| compound | system | functional | remark | thermodynamic transition level ε(+1/0) relative to the valence band maximum of amorphous Y2O3 [eV] | trap level (+1/0) below E_C of a-Y2O3 [eV] | thermodynamic transition level ε(+1/0) relative to the valence band maximum of amorphous SiO2 [eV] | trap level (+1/0) below E_C of a-SiO2 [eV] |
|---|---|---|---|---|---|---|---|
| an O vacancy near the interface of amorphous Y2O3 on amorphous SiO2 | 1.3 Å into the amorphous Y2O3 from interface 1, at a site bonded to 4 Y | HSE | one site in one model; the glass itself may hold the carrier; this method missed its lab check | 4.20 | 0.95 | 5.66 | 1.81 |